Calculated properties

Within r2SCAN+rVV10, a freestanding (111)-oriented HfO₂ thin film 5 cation layers thick, cut from the ferroelectric orthorhombic Pca2_1 phase (polar axis c, in-plane lattice relaxed, with areas as cut, with 1 × (OH⁻ added on the positive face and H⁺ added on the negative face) per 45 Å² cell) (remark: not checked against measurements) is found to have a cation sublattice layer spacing L1–L2 (L1 at the positive face of the polarization P) of 2.983 Å, a cation sublattice layer spacing L2–L3 (L1 at the positive face of the polarization P) of 2.967 Å, a cation sublattice layer spacing L3–L4 (L1 at the positive face of the polarization P) of 2.979 Å and a cation sublattice layer spacing L4–L5 (L1 at the positive face of the polarization P) of 2.964 Å.